DFT results

When FeCo2Ni4 (space group R3m) is calculated with MACE-MPA-0 (machine-learned potential), the incompressibility is 197 GPa.

We ran HSE06 on a neutral Hg vacancy in Cs2SnHg2Te4 (space group P-1) (36-atom cell, from the pure elements) (remark: doubtful: it includes the strain energy of another functional's geometry) and found that its formation energy is 0.53 eV.

We ran r2SCAN+rVV10 on a neutral Sn vacancy defect in ordered Sn0.25Si0.25Ge0.5 (space group P-4m2) (32-atom supercell, elemental reference states) (remark: doubtful) and found that its formation energy is 2.35 eV.

We ran HSE06 on a neutral Zr-on-Pd antisite in ZrCo4Pd (space group F-43m) (24-atom cell, from the pure elements) (remark: doubtful: it includes the strain energy of another functional's geometry) and found that its formation energy is -0.44 eV.

We ran r2SCAN on Ce replacing Ta in Ta2O5 (space group Pmmn) (12.5% Ce substitution) (remark: doubtful: the moment doesn't fit the electron count, so bands are partly filled on this k-mesh) and found that its total spin magnetic moment of the cell is 0.876 μB and its highest spin moment of any atom is 0.122 μB.

We ran PET-MAD-S 1.6 (machine-learned potential) on a neutral Ta vacancy defect (next to 1 Al, 6 Ta and 7 W) in AlW5Ta6 (space group C2/m) (24-atom supercell, elemental reference states) and found that its formation energy is 4.28 eV.

We ran MS-PBEl on InRuZr (space group Cmcm) (remark: doubtful: it includes the strain energy of another functional's geometry) and found that its formation energy per atom is -0.41 eV per atom.

When a neutral Lu vacancy defect in LuF3 (space group Pm-3m) (calculated in a cell of 32 atoms) is calculated with DD-r2SCANH (remark: doubtful), the theoretical widest band gap in the vicinity of the Fermi level is 7.713 eV.

We ran PET-OMAD-S (machine-learned potential) on CaSr2Ba3 (space group Cmmm) and found that its Hill-averaged shear modulus GH is 6.54 GPa, its Hill Young's modulus EH is 16.11 GPa, its Poisson's ratio (Voigt–Reuss–Hill average) is 0.232, its polycrystalline longitudinal elastic wave velocity vl is 2.384 km/s, its speed of sound (shear waves, polycrystal) is 1.408 km/s and its Debye temperature from elastic constants is 123.9 K.

We ran r2SCAN on Fe replacing Al (next to 2 As and 2 P) in ordered In0.75Al0.25P0.625As0.375 (space group P1) (site fraction 1/4) and found that its total spin magnetic moment of the cell is 5 μB and its highest spin moment of any atom is 3.626 μB.

We ran r2SCAN on Gd2CCl(11-20) (space group R-3m) (thickness t = 3.6 Å) and found that its surface formation energy is 0.96 J/m^2.

We ran r2SCAN+SOC on Hf substituting for Sr (site 1 of 2) in Sr3SbO6 (space group R-3) (1 in 12) and found that its density of states within about 0.4 eV of the Fermi energy is 0.614 states/eV per atom.